r2SCAN on r2SCAN+rVV10 geometries run on isolated slab with 8 metal-atom layers built from bulk P21/c Hf0.5Zr0.5O2 in the (110) orientation, alternating Hf/Zr layers, coverage of 3 HF per 38 Å² surface cell on each side (remark: not checked against measurements; sensitive to the arrangement of H) finished: magnitude of the difference between its faces' vacuum levels = 0.12 eV
LDA on r2SCAN+rVV10 geometries run on a free-standing (0001) film of 4 cation layers cut from hexagonal (P-3m1) La2O3, indexed on a 3.9 × 3.9 × 6.1 Å cell, 2×2 cell, with 5 HF taken up on each face per 53 Å² cell (remark: not checked against measurements; the film left that phase as it relaxed, and what it became depends on the search; the phase may yet survive in DFT; sensitive to the arrangement of H) finished: magnitude of the difference between its faces' vacuum levels = 0.00 eV
PBEsol on r2SCAN+rVV10 geometries run on isolated slab with 5 metal-atom layers built from bulk P21/c HfO2 in the (-111) orientation, after adsorption of 1 HF per 44 Å² on each of the two surfaces (remark: not checked against measurements; sensitive to the arrangement of H) finished: magnitude of the difference between its faces' vacuum levels = 0.00 eV
r2SCAN+rVV10 run on a free-standing (110) film of 10 cation layers cut from zinc blende (F-43m) ZnO, indexed on a 4.5 × 4.5 × 4.5 Å cell, 2×2 cell, with 3 HF taken up on each face per 58 Å² cell (remark: not checked against measurements; sensitive to the arrangement of H) finished: magnitude of the difference between its faces' vacuum levels = 0.01 eV, change in ionisation energy from the bare film (from the bulk band edge, mean of both faces) = 0.29 eV
r2SCAN on r2SCAN+rVV10 geometries run on unsupported GaN(110) film (NaCl structure, Fm-3m, 10 cation layers), 2×2 slab, coverage of 3 H2O per 50 Å² on each face (remark: not checked against measurements; the film's outer layers changed phase; sensitive to the arrangement of H) finished: magnitude of the difference between its faces' vacuum levels = 0.01 eV
r2SCAN+rVV10 run on free-standing GeO2(100) thin film (rutile, P42/mnm, 6 cation layers), 2×2 slab, coverage of 3 H2O per 51 Å² on each face (remark: not checked against measurements; sensitive to the arrangement of H) finished: magnitude of the difference between its faces' vacuum levels = 0.00 eV, change in ionisation energy from the bare film (from the bulk band edge, mean of both faces) = -1.86 eV
LDA on r2SCAN+rVV10 geometries run on suspended 12-cation-layer-thick TiO2 membrane cut parallel to the (110) plane of anatase (I41/amd), after adsorption of 1 HF per 25 Å² on each of the two surfaces (remark: not checked against measurements; sensitive to the arrangement of H) finished: magnitude of the difference between its faces' vacuum levels = 0.01 eV
PBEsol on r2SCAN+rVV10 geometries run on freestanding (-201)-oriented film of θ-phase Al2O3 (C2/m, 6 cation layers thick), indexing cell 11.8 × 2.9 × 5.6 Å, surface cell 2×1, H2O coverage per face: 4 per 41 Å² (remark: not checked against measurements; some molecules are loosely bound and turn easily; sensitive to the arrangement of H) finished: magnitude of the difference between its faces' vacuum levels = 0.00 eV